Computed values

Q: What does r2SCAN meta-GGA give for r-BN (R3m) (at 1.5 GPa) (remark: doubtful)?
A: The mh* (harmonic average over directions) is 0.921 mₑ.

Q: What does rigid-ion Morse (force field) give for Ca2Ti2SnO8 (calcium titanium tin oxide) (C2/m, monoclinic) (+3% strain along [001], no Poisson relaxation)?
A: The total energy per atom referenced to zero strain is 9.509 meV atom⁻¹ and the uniaxial stress σ (positive in tension) is 7.530 GPa.

Task: estimate the revM06 result for Mg2PbAs2O8 (R-3, rhombohedral).
Answer: computed bandgap energy 7.21 eV

Q: What does r2SCAN meta-GGA give for HP-clinoenstatite magnesium metasilicate (strained +1.8% in shear between [001] and [010]) (remark: doubtful)?
A: The mh* (harmonic average over directions) is 2.629 mₑ.